Simulation summary

With r2SCAN+rVV10, we obtain for O at an interstitial site (O_i) in Zn3Te2Se (space group Cc, #9) a binding energy of one added O atom of 0.43 eV, a volume that one added O atom takes up of 10.8 Å³ and a change of the cell's net moment with one O atom added of 0.00 μB.
Calculations on interstitial O (O_i) in Ti6CO2 (space group P-31m, #162) with r²SCAN yield a binding energy of one added O atom of 5.41 eV, a volume that one added O atom takes up of 1.9 Å³ and a change of the cell's net moment with one O atom added of 0.00 μB.
Calculations on O at an interstitial site (O_i) in InPt5 (space group Cmmm, #65) with r²SCAN yield a binding energy of one added O atom of -0.99 eV, a volume that one added O atom takes up of 12.5 Å³ and a change of the cell's net moment with one O atom added of 0.00 μB.
With r²SCAN, we obtain for O at an interstitial site (O_i) in Ir2Ti2Ba (space group I4/mmm, #139) a binding energy of one added O atom of 3.39 eV, a volume that one added O atom takes up of 34.7 Å³ and a change of the cell's net moment with one O atom added of 0.00 μB.
With r²SCAN, we obtain for interstitial O in WCo7 (space group P-6m2) a binding energy of one added O atom of 1.07 eV, a volume that one added O atom takes up of 13.3 Å³ and a change of the cell's net moment with one O atom added of 4.49 μB.
With r²SCAN, we obtain for O at an interstitial site (O_i) in Ir2Fe (space group Immm, #71) a binding energy of one added O atom of -0.42 eV, a volume that one added O atom takes up of 11.1 Å³ and a change of the cell's net moment with one O atom added of 1.85 μB.
Calculations on O at an interstitial site (O_i) in ordered ZnTe0.5Se0.5 (space group P-4m2, #115) with r2SCAN+rVV10 yield a binding energy of one added O atom of 0.32 eV, a volume that one added O atom takes up of 8.7 Å³ and a change of the cell's net moment with one O atom added of 0.00 μB.
Calculations on O at an interstitial site (O_i) in Mg5SrGe2 (space group Immm, #71) with LDA yield a binding energy of one added O atom of 5.02 eV, a volume that one added O atom takes up of 6.3 Å³ and a change of the cell's net moment with one O atom added of 0.00 μB.
With r²SCAN, we obtain for O at an interstitial site (O_i) in AlPtTi2 (space group I4/mmm, #139) a binding energy of one added O atom of 5.55 eV, a volume that one added O atom takes up of 3.9 Å³ and a change of the cell's net moment with one O atom added of 0.68 μB.
Calculations on O at an interstitial site (O_i) in TaTi4N4 (space group I4/m, #87) with r²SCAN yield a binding energy of one added O atom of 3.75 eV, a volume that one added O atom takes up of 1.4 Å³ and a change of the cell's net moment with one O atom added of 0.00 μB.
Calculations on O at an interstitial site (O_i) in Ta5Ge3 (space group I4/mcm, #140) with r²SCAN yield a binding energy of one added O atom of 2.34 eV, a volume that one added O atom takes up of 9.9 Å³ and a change of the cell's net moment with one O atom added of 0.00 μB.
With r²SCAN, we obtain for O at an interstitial site (O_i) in Ti8C3N2 (space group C2/m, #12) a binding energy of one added O atom of 5.82 eV, a volume that one added O atom takes up of -1.7 Å³ and a change of the cell's net moment with one O atom added of 0.00 μB.
Calculations on interstitial O in BiInO4 (space group Cmmm) with r²SCAN yield a binding energy of one added O atom of -1.67 eV, a volume that one added O atom takes up of 7.8 Å³ and a change of the cell's net moment with one O atom added of 0.00 μB.
With r²SCAN, we obtain for interstitial O in BaSrO2 (space group R-3m) a binding energy of one added O atom of -0.01 eV, a volume that one added O atom takes up of 11.6 Å³ and a change of the cell's net moment with one O atom added of 0.00 μB.
With r²SCAN, we obtain for interstitial O (O_i) in ScGdO2 (space group R-3m, #166) (remark: may include the filling of a band) a binding energy of one added O atom of 5.96 eV.
With r²SCAN, we obtain for interstitial O in ErNi2Al3 (space group P6/mmm) (remark: 4f moments left out) a binding energy of one added O atom of 3.90 eV, a volume that one added O atom takes up of 5.7 Å³ and a change of the cell's net moment with one O atom added of 0.00 μB.
With r²SCAN, we obtain for interstitial O in Zr3PbO (space group Cmcm) a binding energy of one added O atom of 4.53 eV, a volume that one added O atom takes up of 6.2 Å³ and a change of the cell's net moment with one O atom added of 0.00 μB.
With r2SCAN+rVV10, we obtain for interstitial O in CdZnTe2 (space group P-4m2) a binding energy of one added O atom of 0.44 eV, a volume that one added O atom takes up of 12.0 Å³ and a change of the cell's net moment with one O atom added of 0.00 μB.
With PBEsol, we obtain for interstitial O in InZr4N3 (space group P63/mmc) a binding energy of one added O atom of 2.81 eV, a volume that one added O atom takes up of 9.6 Å³ and a change of the cell's net moment with one O atom added of 0.00 μB.
With r2SCAN+rVV10, we obtain for interstitial O in CdBeTe2 (space group Pna21) a binding energy of one added O atom of 1.47 eV, a volume that one added O atom takes up of 13.9 Å³ and a change of the cell's net moment with one O atom added of 0.00 μB.
With r²SCAN, we obtain for interstitial O (O_i) in Nb4O5 (space group P42/nmc, #137) (remark: may include the filling of a band) a binding energy of one added O atom of 3.38 eV.
Calculations on O at an interstitial site (O_i) in AlTi3 (space group P63/mmc, #194) with r²SCAN yield a binding energy of one added O atom of 5.90 eV, a volume that one added O atom takes up of 2.7 Å³ and a change of the cell's net moment with one O atom added of 0.00 μB.
With r²SCAN, we obtain for interstitial O (O_i) in Hf4CO (space group P21/c, #14) a binding energy of one added O atom of 4.99 eV, a volume that one added O atom takes up of 0.1 Å³ and a change of the cell's net moment with one O atom added of 0.00 μB.
Calculations on O at an interstitial site (O_i) in Zn3Zr3N (space group Fd-3m, #227) with r²SCAN yield a binding energy of one added O atom of 5.44 eV, a volume that one added O atom takes up of 0.6 Å³ and a change of the cell's net moment with one O atom added of 1.31 μB.